compound & symmetry & case & theory & remark & result \\
\hline
Cd-doped wurtzite ZnO with Cd on 8.33% of cation sites & - & ε = 0% (biaxial), (0001) film, Zn$_{44}$Cd$_4$O$_{48}$ SQS supercell, collective wurtzite-to-wurtzite inversion via the layered-hexagonal geometry & HSE06 on r2SCAN+rVV10 geometries & not checked against measurements & switching barrier 279.7 meV per formula unit \\
monoclinic Ga$_2$O$_3$ & - & Bi$_{\mathrm{Ga}}$, octahedral Ga site, neutral charge state, defect concentration 1 × 10²⁰ cm⁻³ & HSE06 (partly with r2SCAN force constants) + T-matrix and Boltzmann transport & the same calculation in r2SCAN missed its lab check & mean phonon-defect scattering rate from the mass change alone (1.5 THz) 2.8 ns⁻¹; mean phonon-defect scattering rate from the mass change alone (2 THz) 18 ns⁻¹; mean phonon-defect scattering rate from the mass change alone (3 THz) 110 ns⁻¹; mean phonon-defect scattering rate from the mass change alone (4 THz) 54 ns⁻¹; mean phonon-defect scattering rate from the mass change alone (6 THz) 30 ns⁻¹ \\
surface-hydroxylated α-Al$_2$O$_3$(0001) with bridge-bonded OH at an areal density of 15.3 nm⁻² & - & band of the O-H stretch of weakly hydrogen-bonded OH bonded to two Al (one mode per cell) at the reacting site after the step O-H* + SiPh(OMe)3 → O-SiPh(OMe)2* + MeOH, in-plane cell area of 1.4 nm² & rev-vdW-DF2 & not checked against measurements; the product may have lower forms & infrared intensity (per cell, field normal to the surface) 99 km/mol \\
monoclinic HfO2 & P21/c & Mg on Hf's site next to Ta on Hf's site, charge -2, spin 1/2, about C1 symmetry, nucleus: O with 1 Ta at 2.02 Å and 2 Hf at 2.06 to 2.11 Å, 2.02 Å from the atom with the most spin & DFT-HSE06 & - & principal ¹⁷O hyperfine value (smallest in size) -3.01 MHz; principal ¹⁷O hyperfine value (middle in size) 5.81 MHz; principal ¹⁷O hyperfine value (largest in size) 7.70 MHz; core-polarization part of the isotropic ¹⁷O hyperfine coupling 0.74 MHz \\
bixbyite In2O3 & Ia-3 & Sn on In's site next to interstitial O, in its lowest form at each charge & DFT-HSE06 & not checked against measurements & lowest principal value of the elastic dipole (positive if it expands the crystal) (charge +1, Fermi level at the valence band top) 3.0 eV; middle principal value of the elastic dipole (positive if it expands the crystal) (charge +1, Fermi level at the valence band top) 6.7 eV; highest principal value of the elastic dipole (positive if it expands the crystal) (charge +1, Fermi level at the valence band top) 11.5 eV \\
(101) surface of α-cristobalite SiO$_2$ with 4.9 Q³ silanols/nm² & - & band of the antisymmetric Sn-O stretch of OH bonded to Sn (one mode per cell) at the reacting site before the step Sn-O-H* + HfCl4 → Sn-O-HfCl3* + HCl (earlier: SnCl4 binds at O-H and loses Cl as HCl, then H2O replaces the grafted group's Cl with OH, releasing HCl (three times)), in-plane cell area of 1.6 nm² & DFT-PBEsol & such values missed their lab check in r2SCAN+rVV10 & harmonic wavenumber 574 cm-1 \\
Al$_3$Zr & I4/mmm, no. 139 & free-standing (110) nanofilm (thickness 1.27 nm), 9-atomic-layer D023 slab, both terminations Al, 300 K, in-plane current along [1$\bar{1}$$\bar{1}$] & PBEsol + non-self-consistent spin-orbit coupling on rescaled r2SCAN geometries & not checked against measurements & ballistic conductance per width 4.91 G₀/nm; ballistic conductance per cross-sectional area 0.300 ×10¹⁵ S/m²; ratio to the bulk's ballistic conductance per area 0.952; ratio to the bulk's conductivity (at the same constant relaxation time) 0.822 \\
HfZrO4 & P21 & interstitial Pt, an ordered alloy & r2SCAN with HSE06 band edges & a lower state may be missing; spin-orbit coupling matters here, and is left out; less sure for a partly filled d or f shell; the host's gap may be too narrow; the guest may have taken a host atom's site & transition level above valence band (0/-2) 3.67 eV; transition level below conduction band (0/-2) 2.04 eV \\
Hf & P6$_3$/mmc, no. 194 & Mg dissolved & optB86b-vdW on r2SCAN geometries & the same calculation in r2SCAN missed its lab check on differences between solutes & equilibrium activation energy of diffusion by vacancies, from its most stable site 3.20 eV \\
Ba-doped, O-deficient tetragonal Hf$_{0.5}$Zr$_{0.5}$O$_2$ (P42/nmc) with Ba on 3.12% of cation sites and compensating vacancies on 1.56% of O sites & - & epitaxially strained to the (111) plane of the polar phase at -2% biaxial strain, in its own lowest-energy orientation, single Zr$_{16}$Hf$_{15}$BaO$_{63}$ SQS & DFT (LDA) & the same calculation in r2SCAN+rVV10 missed its lab check; the tetragonal cell is distorted, and is tetragonal only on average & energy relative to the polar Pca21 film 5.4 meV per formula unit \\
a-In-Ga-O (cation ratio In:Ga = 2:1) & - & In atom (with a share of the trapped electrons; neighbours O at 2.16, 2.21, 2.39 and 2.52 Å; nearest metal In at 3.09 Å; 2.83 Å from the defect) at interstitial H (charge -1; as a hydroxyl; nearest metals In at 2.5 Å, Ga at 2.7 Å, In at 2.8 Å, In at 2.8 Å and Ga at 2.9 Å) & LAK on r2SCAN geometries & such values missed their lab check, which had only other elements; a learned potential made the glass; it may ionize in a larger cell; metals trap two of the electrons, and in HSE06 such forms are almost never as stable as charge +1; includes a lasting rearrangement of the glass & quadrupole coupling C_Q of ¹¹⁵In -331 MHz; field-gradient asymmetry η 0.43 \\
W$_2$C & P$\bar{3}$1m, no. 162 & Zn$_{\mathrm{C}}$, most stable of the symmetry-inequivalent sites & DFT-r2SCAN & - & Bader charge of Zn -0.26 e; magnetic moment of Zn 0 μB; relaxation volume 7.5 Å³; shortest Zn-C distance 2.16 Å; shortest Zn-W distance 2.41 Å \\